{"formula": "CdSnO2", "sg": "P4mm", "case": "at 3 GPa", "xc": "CHGNet 0.3.0+D3(BJ) (machine-learned potential)", "remark": "doubtful: it relaxed to a cell whose proportions differ from the given one's by over 8%", "atomic volume [Å3/atom]": 14.5}
{"formula": "CdMg2Se6Zn3", "sg": "P3m1, no. 156", "case": "+0.5% biaxial strain in the (11-20) plane", "xc": "WC", "atomic volume [Å3/atom]": 25.2}
{"formula": "InAlAsSb", "sg": "Pmm2", "xc": "PBE", "atomic volume [Å3/atom]": 29.5}
{"formula": "Al2NiRu", "sg": "P4/mmm, no. 123", "case": "-1.6% biaxial strain in the (001) plane", "xc": "LAK", "atomic volume [Å3/atom]": 12.7}